Calculations on As₂BaO₆ (No. 162) with GLLB-SC yield a calculated excess of the least direct gap over the band gap in GLLB-SC of 0.24 eV.
Calculations on ZrV₂O₇ (zirconium vanadate) (No. 205) with GLLB-SC yield a calculated excess of the least direct gap over the band gap in GLLB-SC of 0.02 eV.